DFT results

inverse spinel magnesium orthostannate [Imma], Ga_Sn, 1 in 4 by GGA-PBE → total spin moment ms of the cell 1 μ_B, max. atomic spin moment ms 0.160 μ_B
In2Ga2SSe3 [P3m1], P_S, 1 in 4 by PBE+D3(BJ) (remark: doubtful: the moment doesn't fit the electron count, so bands are partly filled on this k-mesh) → total spin moment ms of the cell 0.555 μ_B, max. atomic spin moment ms 0.065 μ_B
CaH2O2 [P-3m1], P_O, 1 in 12 by r2SCAN+D3(BJ) → total spin moment ms of the cell 0.999 μ_B, max. atomic spin moment ms 0.384 μ_B
ordered Cd0.6Hg0.4S [R3m], neutral v_Cd (site 3 of 3), 30-atom cell by r2SCAN+D4 (remark: doubtful: the moment doesn't fit the electron count, so bands are partly filled on this k-mesh) → total spin moment ms of the cell 0.689 μ_B, max. atomic spin moment ms 0.124 μ_B
PbB2GeO6 [R-3], Bi_Pb, 1 in 4 by DFT-LDA → total spin moment ms of the cell 1 μ_B, max. atomic spin moment ms 0.840 μ_B
Hf3S4Se2, Br substituting for S (site 3 of 4) in a sheet, 1 in 12 by r²SCAN (remark: doubtful) → total spin moment ms of the cell 0.006 μ_B, max. atomic spin moment ms 0.001 μ_B
ordered Al0.75In0.25N [P-43m], neutral v_In, 32-atom cell by SCAN → total spin moment ms of the cell 3 μ_B, max. atomic spin moment ms 0.488 μ_B
graphite (carbon) [P63/mmc], P_C (site 1 of 2), 1 in 48 by DFT-LDA (remark: doubtful) → total spin moment ms of the cell 0.234 μ_B, max. atomic spin moment ms 0.051 μ_B
Bi2FeAlO6 [R3], Sn_Bi (site 2 of 2), 1 in 6 by revTPSS → total spin moment ms of the cell 14 μ_B, max. atomic spin moment ms 3.940 μ_B
ditantalum pentoxide (Ta2O5) [Pmmn], Cl_O (site 3 of 3), 5% Cl by HSE (remark: doubtful) → total spin moment ms of the cell 0.000 μ_B, max. atomic spin moment ms 0.000 μ_B
sinoite (disilicon dinitride oxide), neutral v_N, 30-atom cell by r²SCAN → total spin moment ms of the cell 1 μ_B, max. atomic spin moment ms 0.181 μ_B
ordered Sc0.5Al0.5N [P4/mmm], neutral v_Sc, 32-atom cell by GGA-PBEsol (remark: doubtful) → total spin moment ms of the cell 0.454 μ_B, max. atomic spin moment ms 0.078 μ_B